Within DFT-LDA, a vanadium substitutional on Nb in Nb2NiSi2 in Immm (x_V = 25%) is found to have a D(E) averaged from about 0.4 eV below to about 0.4 eV above EF of 0.409 states/eV per atom.

A V_Sr^{×} center (3-fold site) in Sr2Zn2Sb2O in P63/mmc (supercell size: 42 atoms, reference: pure elements) was studied in PET-OMat-S (machine-learned potential), where its formation energy equals 3.99 eV.

Mg6CuZn in I4/mmm was studied in GGA-PBEsol, where its ΔHf equals -0.02 eV atom⁻¹.

A V_Te^{×} center in NiCuTe in F-43m (periodic cell with 24 atoms) was studied in r²SCAN, where its D(E) averaged from about 0.4 eV below to about 0.4 eV above EF equals 0.547 states/eV per atom.

Within HSE12s, Ge8Si5C3 in Cm is found to have a D(E) averaged from about 0.4 eV below to about 0.4 eV above EF of 0.059 states/eV per atom.

Within HSE, CaNiGa4 in Pmma is found to have a D(E) averaged from about 0.4 eV below to about 0.4 eV above EF of 0.255 states/eV per atom.

A Mo_Nb^{×} center in NbW4Mo5 in P4/mmm (periodic cell with 40 atoms) was studied in r²SCAN, where its mean radial displacement of the defect's first coordination shell (positive outward) equals -0.019 Å and its largest host-atom relaxation distance equals 0.020 Å.

Within GGA-PBEsol, Ti3CuZn2CdSi2 in Amm2 is found to have a ΔHf of -0.33 eV atom⁻¹.

Within GGA-PBEsol, NbFe4Pt5(110) surface in P4/mmm (film thickness 7.7 Å) is found to have a net magnetic moment μ of 1.30 μ_B/atom.

RuCu5(100) surface in C2/m (film thickness 3.8 Å) was studied in optB88-vdW, where its calculated band gap equals 0.00 eV.

Within r2SCAN+D3(BJ)-ATM, an O_N center (next to 3 In, 1 Sc and 2 Y) in YScInN3 in P2/m (sublattice concentration 1/12) is found to have a substitution energy of -2.52 eV.

A H_i^{×} center in CuO in I4/m (periodic cell with 32 atoms) was studied in HSEsol, where its D(E) averaged from about 0.4 eV below to about 0.4 eV above EF equals 0.362 states/eV per atom.

Within r²SCAN, a (110) slab of Y3ScIn4 (~10 Å thick, outermost In replaced by Zn) is found to have a D(E) averaged from about 0.2 eV below to about 0.2 eV above EF of 0.979 states/eV per atom.

Within r²SCAN, a (001) slab of Cu3Sn (with a thickness of about 10 Å) is found to have an E_vac − EF of 4.43 eV.

Within GGA-PBEsol, a V_Nb^{×} center in NbNi2 in I4/mmm (27-atom host supercell, Ni-rich regime) is found to have a formation energy of 2.48 eV.

An As_Ge center (6-fold site) in CuMn2Ge2 in P2/c (sublattice concentration 1/12) was studied in HSE (remark: doubtful: it includes the strain energy of another functional's geometry), where its substitution energy equals -0.16 eV.

Cs2Rb2Ag3AuS2Se2 in P1 was studied in PET-MAD-S 1.6 (machine-learned potential), where its Hill-averaged shear modulus GH equals 6.34 GPa, its Young's modulus E in the Hill approximation equals 16.68 GPa, its max. Γ phonon freq. (computed cell) equals 329.6 cm⁻¹, its mixing energy relative to CsRbAg2SSe and CsRbAu2SSe in the Amm2 structure equals -7.401 meV atom⁻¹, its Voigt-Reuss-Hill Poisson ratio ν_VRH equals 0.314 and its polycrystalline longitudinal sound velocity equals 2.306 km/s.

Within MACE-MPA-0 (machine-learned potential), Mn2Fe3Al3 in Immm is found to have a lowest optical phonon frequency at Γ (imaginary shown as negative) of 90.55 cm⁻¹.

Within HSE, Sc5Bi in Cmmm is found to have a calculated band gap of 0.00 eV.

A V_In^{×} center (site 2 of 2) in MnPt12In3 in P4/mmm (supercell size: 32 atoms, reference: pure elements) was studied in GGA-PBEsol (remark: doubtful), where its formation energy equals 2.88 eV.

Within GGA-PBEsol, a (110) slab of NbWMo (film thickness ca. 8 Å, Miller–Bravais indices {10-10} in the hexagonal parent, Al substitution at the outermost W positions) is found to have a D(E) averaged from about 0.2 eV below to about 0.2 eV above EF of 0.858 states/eV per atom.

Within PET-OMat-S (machine-learned potential), MnNi4Ge in C2/m (remark: without LO-TO splitting) is found to have a highest Γ-point phonon frequency of 297 cm⁻¹.

Within r2SCAN+SOC, Zn2InSb2(10-11) surface in P-3m1 (film thickness 13.4 Å) is found to have a D(E) averaged from about 0.2 eV below to about 0.2 eV above EF of 0.352 states/eV per atom.

Within HSEsol+SOC, a (100) slab of HfGeTe (~10 Å thick, outermost Ge replaced by Pb) is found to have a D(E) averaged from about 0.2 eV below to about 0.2 eV above EF of 0.239 states/eV per atom.

Within r²SCAN, a Hg_Al center in In2CrAlO6 in R3 (sublattice concentration 1/4) is found to have a net spin magnetization integrated over the cell of 11 Bohr magnetons and a highest spin magnetic moment among all atomic sites of 2.584 Bohr magnetons.

Fe5Co3Pd2(101) surface in P4/mmm (film thickness 5.4 Å) was studied in HSE (remark: doubtful: the result may have an error that comes from the set-up or the analysis), where its highest spin magnetic moment among all atomic sites equals 3.475 Bohr magnetons.

A freestanding sheet of ZnSn3O4 was studied in HSEsol (remark: doubtful), where its ionization potential (IP) equals 3.71 eV.

Within r²SCAN, MgSnCoF6 in P312 is found to have a direction-averaged hole mass mh (harmonic mean) of 3.596 m0 and a highest spin magnetic moment among all atomic sites of 2.691 Bohr magnetons.

A Sb_Si center in ordered SiS0.5Se1.5 in Cm (x_Sb = 8.33%) was studied in r2SCAN+D3(BJ)-ATM, where its net spin magnetization integrated over the cell equals 1 Bohr magnetons and its highest spin magnetic moment among all atomic sites equals 0.205 Bohr magnetons.

Within r2SCAN+rVV10, CsC2N5 in C2/c is found to have a calculated widest gap in the density of states around EF of 4.679 eV and a calculated energy separation between the highest filled and lowest empty states of 4.679 eV.

Au14CuGe in Amm2 was studied in r²SCAN, where its D(E) averaged from about 0.4 eV below to about 0.4 eV above EF equals 0.307 states/eV per atom.

Within HSE, Mg substituting for In (next to 2 As and 2 P) in In2Ga4P3As3 in P1 (1 in 4) (remark: doubtful: it includes the strain energy of another functional's geometry) is found to have a substitution energy of 0.21 eV.